DFT results

Crystal, Space group, System, Functional, Remark, Result
diffusion of the pair of substitutional Ti and a vacancy on Si sites along the (112)[1-10] symmetric tilt grain boundary in C11b WSi2, -, -, PBEsol, not checked against measurements, "migration barrier Em, [11-1] direction 4.32 eV"
Re, P63/mmc, "Bi migration by the vacancy mechanism, on Re's site, paired with a vacancy of Re", RPBE on r2SCAN geometries, not checked against measurements, "3D migration barrier 1.98 eV; peak energy of the highest impurity–vacancy exchange step, measured from the most strongly bound impurity–vacancy pair 0.67 eV; solute–vacancy binding energy (positive = attractive) 0.84 eV"
Ru2Al3, I4/mmm, "Ni migration by the vacancy mechanism, on Al's site, paired with a vacancy of Al", optB86b-vdW on r2SCAN geometries, not checked against measurements; an upper bound; activation energies built on it missed their lab check, "barrier to migration parallel to the (001) plane 0.82 eV; upper limit on the migration energy for diffusion in all three dimensions 2.32 eV; peak energy of the highest impurity–vacancy exchange step, measured from the most strongly bound impurity–vacancy pair 0.38 eV"
RuAl, Pm-3m, "Rh migration by the vacancy mechanism, on Ru's site, paired with a vacancy of Ru", r²SCAN, not checked against measurements; activation energies built on it missed their lab check, "3D migration barrier 2.18 eV; peak energy of the highest impurity–vacancy exchange step, measured from the most strongly bound impurity–vacancy pair 2.12 eV"
Al2Pt, Fm-3m, "vacancy-mediated migration of niobium, on the Al sublattice, in a pair with one Al vacancy", PBEsol on r2SCAN geometries, not checked against measurements; activation energies built on it missed their lab check, "3D migration barrier 1.19 eV; peak energy of the highest impurity–vacancy exchange step, measured from the most strongly bound impurity–vacancy pair 1.19 eV"
AlTi2N, P6_3/mmc, "vacancy-mediated migration of osmium, on the Al sublattice, in a pair with one Al vacancy", PBEsol on r2SCAN geometries, not checked against measurements; activation energies built on it missed their lab check, "barrier to migration parallel to the (001) plane 1.04 eV; peak energy of the highest impurity–vacancy exchange step, measured from the most strongly bound impurity–vacancy pair 1.04 eV"
diffusion of the pair of substitutional Ti and a vacancy on Cu sites in bulk θ-CuAl2, -, -, RPBE, "not checked against measurements; the defect's lowest form includes an antisite, and might come apart; a path might leave an antisite behind", migration barrier Em 0.93 eV
NbAl3, I4/mmm, "Co migration by the vacancy mechanism, on Al's site, paired with a vacancy of Al", optB86b-vdW on r2SCAN geometries, not checked against measurements; activation energies built on it missed their lab check, "barrier to migration parallel to the (001) plane 1.25 eV; upper limit on the migration energy for diffusion in all three dimensions 1.38 eV; peak energy of the highest impurity–vacancy exchange step, measured from the most strongly bound impurity–vacancy pair 1.25 eV"
TaTiN2, I4_1/amd, "migration of the vanadium interstitial, alloy with an ordered atomic arrangement", r²SCAN, not checked against measurements, "3D migration barrier 1.02 eV; solution energy at the highest saddle point, relative to bulk V 7.01 eV"
TaC, Fm-3m, migration of the indium interstitial, RPBE on r2SCAN geometries, not checked against measurements, "3D migration barrier 3.37 eV; solution energy at the highest saddle point, relative to bulk In 15.94 eV; true interstitial energy above the ground-state configuration on a host lattice site 1.95 eV; diffusion barrier between interstitial sites, excluding paths that rest on a host atom's site 1.42 eV"
diffusion of the interstitial H along the coincidence interface of C54 TiSi2(001) with bcc Ta(110), -, "matched at 6:15 surface cells, rotated by 10.7°, Ta strained by 1.6% and 0.2%, with a the shortest axis and c the longest", RPBE, the same calculation in r2SCAN missed its lab check; an idealized interface, "migration barrier Em, [110] direction 0.29 eV; activation energy for in-plane migration normal to [110] 0.29 eV; excess migration barrier over bulk for the easiest direction -0.09 eV; migration barrier in the easiest direction minus the bulk's, plus the segregation energy -0.97 eV"
TiSi, Pnma, "vacancy-mediated migration of copper, replacing silicon, paired with a silicon vacancy, with b < c < a", PBEsol on r2SCAN geometries, not checked against measurements; an upper bound; activation energies built on it missed their lab check, activation energy for migration in the [010] direction 2.86 eV; upper limit on the migration energy for diffusion in all three dimensions 2.90 eV
cubic Sc2O3, -, "vacancy-mediated calcium diffusion on the scandium sublattice, path: the lowest for long-range travel, charge -4", PBEsol, the pair may not be bound; not checked against measurements, diffusion barrier 2.37 eV
diffusion of the Ni self-interstitial along the coincidence interface of Pnma NiSi(010) with Ta-terminated WC-type TaN(0001), -, "lattices matched 5:19 by surface cells, in-plane rotation 7.4°, TaN lattice strained to fit by 3.5% and -3%", PBEsol, "the same calculation in r2SCAN missed its lab check; an idealized interface; the defect's lowest form includes an antisite, and might come apart; a path might leave an antisite behind", "migration barrier Em, [100] direction 1.78 eV; migration barrier Em, [00-1] direction 1.78 eV; excess migration barrier over bulk for the easiest direction -0.24 eV; migration barrier in the easiest direction minus the bulk's, plus the segregation energy -1.40 eV"
WC, P-6m2, "vacancy-mediated migration of bismuth, on the C sublattice, in a pair with one C vacancy", optB86b-vdW on r2SCAN geometries, not checked against measurements; activation energies built on it missed their lab check, "barrier to migration parallel to the (001) plane 4.05 eV; upper limit on the migration energy for diffusion in all three dimensions 5.31 eV; peak energy of the highest impurity–vacancy exchange step, measured from the most strongly bound impurity–vacancy pair 4.05 eV"
diffusion of the pair of substitutional As and a vacancy on Si sites along the (011) twin boundary in MnP-type NiSi, -, -, RPBE, not checked against measurements, "migration barrier Em, [100] direction 1.29 eV; migration barrier Em, [01-1] direction 1.29 eV; excess migration barrier over bulk for the easiest direction -0.09 eV; migration barrier in the easiest direction minus the bulk's, plus the segregation energy -0.32 eV"
NbC, Fm-3m, "vacancy-mediated migration of germanium, on the C sublattice, in a pair with one C vacancy", r²SCAN, not checked against measurements; activation energies built on it missed their lab check, "3D migration barrier 3.26 eV; peak energy of the highest impurity–vacancy exchange step, measured from the most strongly bound impurity–vacancy pair 3.26 eV"
diffusion of the pair of substitutional As and a vacancy on Si sites along the Σ3 (111)[1-10] symmetric tilt grain boundary in diamond-cubic Si, -, charge 0, DD-PBE0, not checked against measurements, "migration barrier Em, [1-10] direction 1.07 eV; migration barrier Em, [11-2] direction 1.07 eV; excess migration barrier over bulk for the easiest direction -0.04 eV; migration barrier in the easiest direction minus the bulk's, plus the segregation energy -0.16 eV"
silicon adatom on the silicon-terminated (130) face of C49-phase ZrSi2, -, "lowest-energy termination, no surface reconstruction", r²SCAN, this method missed its lab check on pure metals' adatoms; a lower path may exist; this ideal face wouldn't be stable in equilibrium, hopping barrier along [001] 0.86 eV; migration energy perpendicular to [001] 1.41 eV; saddle-point energy for migration across [001] relative to the path's lowest metastable state 1.30 eV
ZrN, Fm-3m, Nb migration by the interstitial mechanism, r²SCAN, not checked against measurements, "3D migration barrier 1.22 eV; solution energy at the highest saddle point, relative to bulk Nb 11.46 eV"
TiC, Fm-3m, "vacancy-mediated migration of antimony, on the Ti sublattice, in a pair with one Ti vacancy", PBEsol on r2SCAN geometries, not checked against measurements; a lower path may be missing; activation energies built on it missed their lab check, "3D migration barrier 5.23 eV; peak energy of the highest impurity–vacancy exchange step, measured from the most strongly bound impurity–vacancy pair 5.21 eV"
Ta5N6, P6_3/mcm, migration of the germanium interstitial, PBEsol on r2SCAN geometries, "not checked against measurements; a lower path may be missing; may be a little too low, as the path may rely on the cell's periodic images", "barrier to migration parallel to the (001) plane 3.56 eV; upper limit on the migration energy for diffusion in all three dimensions 7.27 eV; solution energy at the highest saddle point, relative to bulk Ge 7.80 eV"
diffusion of the O interstitial or interstitialcy along the (0001) twin boundary in WC-type TaN, -, -, RPBE, not checked against measurements, "migration barrier Em, [11-20] direction 4.16 eV; migration barrier Em, [-1100] direction 4.16 eV; excess migration barrier over bulk for the easiest direction 0.39 eV; migration barrier in the easiest direction minus the bulk's, plus the segregation energy 0.50 eV"
Al2Au, Fm-3m, "vacancy-mediated migration of iron, on the Al sublattice, in a pair with one Al vacancy", RPBE on r2SCAN geometries, not checked against measurements; a lower path may be missing; activation energies built on it missed their lab check, "3D migration barrier 1.04 eV; peak energy of the highest impurity–vacancy exchange step, measured from the most strongly bound impurity–vacancy pair 0.91 eV"